Computed values

NiFe [I41/amd], (101) surface, 12.5 Å film by PBEsol+DMFT -> largest long-lived d-shell local moment in the paramagnetic state 2.680 μ_B, max. d-shell μ_inst 2.847 μ_B
CO₂Ti₆ [No. 162] by PBEsol+DMFT -> largest long-lived d-shell local moment in the paramagnetic state 0.147 μ_B, max. d-shell μ_inst 1.591 μ_B
Ta2Nb4VN7 [P-6m2] by PBEsol+DMFT -> largest long-lived d-shell local moment in the paramagnetic state 0.066 μ_B, max. d-shell μ_inst 1.687 μ_B
LaNiO₃ (010) surface [No. 15], 10.9 Å slab by PBEsol+DMFT -> largest long-lived d-shell local moment in the paramagnetic state 0.737 μ_B, max. d-shell μ_inst 1.356 μ_B, quasiparticle mass enhancement factor m*/m_b 4.009
Al₂Fe₃Ge [No. 194], Cu atom occupying a Fe lattice site (Cu_Fe), 1 out of 18 by PBEsol+DMFT -> largest long-lived d-shell local moment in the paramagnetic state 1.274 μ_B, max. d-shell μ_inst 2.044 μ_B
Co₂Ga₄RuY [No. 166] by PBEsol+DMFT -> largest long-lived d-shell local moment in the paramagnetic state 0.169 μ_B, max. d-shell μ_inst 1.419 μ_B, quasiparticle mass enhancement factor m*/m_b 1.298
Tl2MnSnTe4 [I-42m], Zn substituting for Tl, 1 in 8 by PBEsol+DMFT (remark: not the ground state) -> largest long-lived d-shell local moment in the paramagnetic state 4.789 μ_B, max. d-shell μ_inst 4.812 μ_B
Fe₄GaGeIr₂ [No. 115], Zn atom occupying a Ga lattice site (Zn_Ga), 1 out of 4 by PBEsol+DMFT -> largest long-lived d-shell local moment in the paramagnetic state 2.556 μ_B, max. d-shell μ_inst 2.767 μ_B
AlCrLa₃S₇ [No. 173], neutral S monovacancy (V_S) (site 3 of 3), simulation box of 24 atoms by PBEsol+DMFT -> largest long-lived d-shell local moment in the paramagnetic state 3.944 μ_B, max. d-shell μ_inst 4.052 μ_B
HfN₇Ti₄Zr₂ [No. 160], O atom occupying a N lattice site (O_N) (site 4 of 7), 14.3% O-doped by PBEsol+DMFT -> largest long-lived d-shell local moment in the paramagnetic state 0.183 μ_B, max. d-shell μ_inst 1.462 μ_B
CoPtPdNi [I-4m2], (100) surface, 5.6 Å film by PBEsol+DMFT -> largest long-lived d-shell local moment in the paramagnetic state 1.879 μ_B, max. d-shell μ_inst 2.008 μ_B
Cl₄Mn [No. 13], neutral Cl monovacancy (V_Cl) (1-fold site), simulation box of 30 atoms by PBEsol+DMFT -> largest long-lived d-shell local moment in the paramagnetic state 4.042 μ_B, max. d-shell μ_inst 4.138 μ_B
Al₃Fe₂Ni [No. 123], Pb atom occupying an Al lattice site (Pb_Al) (next to 6 Al and 8 Fe), 1 out of 12 by PBEsol+DMFT -> largest long-lived d-shell local moment in the paramagnetic state 0.400 μ_B, max. d-shell μ_inst 1.672 μ_B
MgCoB [P4/nmm] by PBEsol+DMFT -> largest long-lived d-shell local moment in the paramagnetic state 0.050 μ_B, max. d-shell μ_inst 1.362 μ_B
inverse Heusler AlFeMn₂ (110) surface [No. 216], 6.0 Å slab by PBEsol+DMFT -> largest long-lived d-shell local moment in the paramagnetic state 3.152 μ_B, max. d-shell μ_inst 3.385 μ_B
AsCoMg [No. 62] by PBEsol+DMFT -> largest long-lived d-shell local moment in the paramagnetic state 0.232 μ_B, max. d-shell μ_inst 1.369 μ_B, quasiparticle mass enhancement factor m*/m_b 1.415
Ti5Ru6As, (001) film, about 13 Å thick (on the ordered crystal's own axes) by PBEsol+DMFT -> largest long-lived d-shell local moment in the paramagnetic state 0.155 μ_B, max. d-shell μ_inst 1.566 μ_B, quasiparticle mass enhancement factor m*/m_b 1.153
Co₂Cr₂TaV₃ [No. 107] by PBEsol+DMFT -> largest long-lived d-shell local moment in the paramagnetic state 0.462 μ_B, max. d-shell μ_inst 1.895 μ_B, quasiparticle mass enhancement factor m*/m_b 1.510
Hf₂MnRh (110) surface [No. 225], 4.5 Å slab by PBEsol+DMFT -> largest long-lived d-shell local moment in the paramagnetic state 1.704 μ_B, max. d-shell μ_inst 2.515 μ_B, quasiparticle mass enhancement factor m*/m_b 2.401
CsF₄H₄MnO₂ [No. 15] by PBEsol+DMFT -> largest long-lived d-shell local moment in the paramagnetic state 3.902 μ_B, max. d-shell μ_inst 3.952 μ_B
GdMnO₈Sb₂ [No. 3] by PBEsol+DMFT -> largest long-lived d-shell local moment in the paramagnetic state 3.919 μ_B, max. d-shell μ_inst 3.994 μ_B
CoCu₇ [No. 139] by PBEsol+DMFT -> largest long-lived d-shell local moment in the paramagnetic state 1.129 μ_B, max. d-shell μ_inst 1.643 μ_B
CoCrTi₂ (110) surface [No. 225], 8.4 Å slab by PBEsol+DMFT -> largest long-lived d-shell local moment in the paramagnetic state 2.971 μ_B, max. d-shell μ_inst 3.356 μ_B
W4MoC5 [P-6m2], O substituting for C (site 1 of 3), 5% O by PBEsol+DMFT -> largest long-lived d-shell local moment in the paramagnetic state 0.060 μ_B, max. d-shell μ_inst 1.706 μ_B
BaLaNiO4 [Cmcm] by PBEsol+DMFT -> largest long-lived d-shell local moment in the paramagnetic state 0.558 μ_B, max. d-shell μ_inst 1.360 μ_B, quasiparticle mass enhancement factor m*/m_b 2.456
Ag₂Au₉Mn [No. 123], neutral H interstitial (Hᵢ), simulation box of 24 atoms by PBEsol+DMFT (remark: not the ground state) -> largest long-lived d-shell local moment in the paramagnetic state 3.884 μ_B, max. d-shell μ_inst 3.960 μ_B
Al₂GaIn₃Mn₆ [No. 8] by PBEsol+DMFT -> largest long-lived d-shell local moment in the paramagnetic state 3.255 μ_B, max. d-shell μ_inst 3.457 μ_B
MnSn₄ [No. 69], neutral Mn self-interstitial (Mnᵢ), simulation box of 30 atoms by PBEsol+DMFT -> largest long-lived d-shell local moment in the paramagnetic state 2.687 μ_B, max. d-shell μ_inst 3.056 μ_B
Ag₃CrS₄ [No. 121], neutral Cr monovacancy (V_Cr), simulation box of 32 atoms by PBEsol+DMFT -> largest long-lived d-shell local moment in the paramagnetic state 1.141 μ_B, max. d-shell μ_inst 2.199 μ_B
MnCo2Si [P4/mmm], neutral Si vacancy, 32-atom cell by PBEsol+DMFT -> largest long-lived d-shell local moment in the paramagnetic state 3.336 μ_B, max. d-shell μ_inst 3.532 μ_B
BFe [No. 63], Li atom occupying a Fe lattice site (Li_Fe), 1 out of 12 by PBEsol+DMFT -> largest long-lived d-shell local moment in the paramagnetic state 0.959 μ_B, max. d-shell μ_inst 1.920 μ_B
Al₂C₃N₃Ti₈ [No. 156], O atom occupying a N lattice site (O_N) (site 2 of 3), 11.1% O-doped by PBEsol+DMFT -> largest long-lived d-shell local moment in the paramagnetic state 0.115 μ_B, max. d-shell μ_inst 1.555 μ_B